Compound & Space group & System & Method & Calculated E$_{g}$ [eV] & experiment \\
\hline
CsSbSe$_{2}$ & C2/c & - & HSE06 & 2.2 & - \\
LiCuF$_{4}$ & I4/mcm & - & r2SCAN & 1.5 & - \\
NaSr$_{2}$LaTe$_{4}$ & Pm & - & HSE06 & 1.4 & - \\
Mn$_{3}$Ni$_{6}$Zn$_{4}$Sb$_{7}$ & R3 & - & r2SCAN & 0.0 & - \\
mercuric selenide & C2/c & - & r2SCAN+D4 & 1.2 & HgSe (F-43m): band gap 0.0 eV (zero-gap material) \\
RbNa2BO3 & Pmmn & - & HSE06 & 4.6 & - \\
NaSc₂NbO₆ & No. 146 & - & r2SCANh & 5.4 & - \\
IrTeBr & F-43m & - & HSE06 & 1.7 & - \\
LiGeReO$_{6}$ & P312 & - & HSE06 & 2.7 & - \\
AlCl₂F & No. 71 & - & r2SCAN+rVV10 & 6.1 & - \\
Li$_{2}$GaMoO$_{4}$ & P2/c & - & r2SCAN+U & 3.2 & - \\
cubic perovskite rubidium strontium fluoride & - & - & HSE06 & 7.8 & - \\
CaNiIr$_{4}$ & P-6m2 & - & r2SCAN & 0.0 & - \\
bismuth orthoborate & P6$_{3}$mc & - & HSE06 & 4.7 & - \\
LiCoGe & P6$_{3}$/mmc & NM calculation & r2SCAN & 0.0 & - \\
TlCuAu$_{2}$S$_{2}$ & C2/m & - & HSE06 & 1.5 & - \\